First-principles data

Crystal & Case & Functional & Remark & Result \\
\hline
Si(001)-(2×1):H surface with SB steps of the nonrebonded type, bare only at the reaction site & reaction Si2H6(g) → Si2H5* + H* (dissociative adsorption) at two neighbouring atoms of a step's edge (bare Si and bare Si), 4.73 nm² supercell & transition-state theory on r²SCAN+rVV10 & this method missed its lab check on barriers; a spin crossing wasn't calculated; its electronic state is in doubt & log10(k/s⁻¹) from the adsorbed state at 800 °C 11.2; log10(k/s⁻¹) from the adsorbed state at 1000 °C 11.3 \\
gaseous Nb(SiH3)Cl4 & name: tetrachloro(silyl)niobium & ωB97X-D3(BJ) & - & energy of zero-point vibrations 0.843 eV \\
gaseous C2H3 & name: vinyl radical & B2GP-PLYP-D3(BJ)//ωB97X-D3(BJ) & not checked against measurements & vertical ionization energy 9.55 eV; EA (vertical) 0.08 eV; vertical photodetachment energy of the anion 1.13 eV \\
rearranged bare monoclinic HfO₂(001) after adsorption of 2.8 HCl/nm² & removal of one surface atom as H2O(g), 1.05 nm² supercell & rev-vdW-DF2//r²SCAN+rVV10 & not checked against measurements; an upper bound & removal energy at the easiest site found, with any ligands taken from the surface 1.77 eV \\
the gas-phase dissociative ionization e⁻ + B(NH2) → B + NH2⁺ + 2 e⁻ & - & CCSD(T)//ωB97X-D3(BJ) & not checked against measurements & thermochemical threshold E_th(0 K) 16.63 eV \\
clean α-Al₂O₃(0001) surface & surface Al atom (bonded to 3 O, and to N of the adsorbate; 0.3 Å above the adsorbate-free surface's top heavy atom; one of 2 alike) beside intact adsorbed SiH(NMe2)3, at a coverage of 0.73/nm² & r²SCAN on r²SCAN+rVV10 geometries & - & ground-state Bader charge of Al 2.46 e; Bader charge of Al with the core hole (hole charge included) 2.92 e; CLS_max − CLS_min for Al 2p3/2 over like atoms (initial state) 0.11 eV \\
intermediate in the aqueous oxidation of the Si-Si bond of Si(SiH3)F2-SiH3 (a cluster model of silicon) by peracetic acid & 3 further explicit waters, etchant at 1 mol/L, multistep oxidation; at this point: adduct & B3LYP-D4/C-PCM & - & length of the Si–Si bond to the leaving group 2.365 Å; Si–O distance to the incoming group 1.878 Å; angle θ between the newly formed bond and the bond to the leaving group (LG) 85 degrees \\
gaseous SiMe2F(NHSiMe3) & name: fluorodimethyl(trimethylsilylamino)silane & ωB97M-V without VV10//ωB97X-D3(BJ) & not checked against measurements & mean static electronic polarizability volume α′ 17.6 Å3 \\